{"formula": "CuHg2GaTe4", "sg": "I-42m", "case": "at 300 K", "xc": "r2SCAN+rVV10", "κ_L along a in a single 100 nm grain [W/m-K]": 1.1, "b-axis lattice thermal conductivity of a single 100 nm grain [W/m-K]": 1.1, "single-grain lattice thermal conductivity κ_l (c axis, 100 nm grain) [W/m-K]": 0.65}
{"formula": "BeSrF4", "sg": "P21/c", "case": "electrons as charge carriers", "xc": "HSE06+SOC", "thermoelectric power at 900 K and a carrier density of 1e+18 cm⁻³ [μV K⁻¹]": -557, "thermoelectric power at 900 K and a carrier density of 1e+19 cm⁻³ [μV K⁻¹]": -360, "thermoelectric power at 900 K and a carrier density of 1e+20 cm⁻³ [μV K⁻¹]": -174}
{"formula": "WLa2SrO7", "sg": "P21/c", "case": "electrons as charge carriers", "xc": "HSE06+SOC", "remark": "The electrons are so heavy that they may hop rather than move in bands, which the calculation assumes", "thermoelectric power at 300 K and a carrier density of 1e+18 cm⁻³ [μV K⁻¹]": -696, "thermoelectric power at 300 K and a carrier density of 1e+19 cm⁻³ [μV K⁻¹]": -498, "thermoelectric power at 300 K and a carrier density of 1e+20 cm⁻³ [μV K⁻¹]": -303, "thermoelectric power at 300 K and a carrier density of 1e+21 cm⁻³ [μV K⁻¹]": -128}
{"formula": "PtGeSe3", "sg": "C2/m", "case": "electrons as charge carriers", "xc": "r2SCAN+SOC", "remark": "The undoped crystal's own electrons and holes change the coefficient by 10 μV/K or more up to 10¹⁸ per cm³ at 900 K, and the second set's often at heavier doping and lower temperature too. Those values hang on the gap, and on giving electrons and holes the same relaxation time. r2SCAN usually makes a gap too narrow. HSE06 gives these bands a gap of 1.34 eV", "thermoelectric power at 600 K and a carrier density of 1e+18 cm⁻³ [μV K⁻¹]": -464, "thermoelectric power at 600 K and a carrier density of 1e+19 cm⁻³ [μV K⁻¹]": -270, "thermoelectric power at 600 K and a carrier density of 1e+20 cm⁻³ [μV K⁻¹]": -112, "thermoelectric power at 600 K and a carrier density of 1e+21 cm⁻³ [μV K⁻¹]": -77}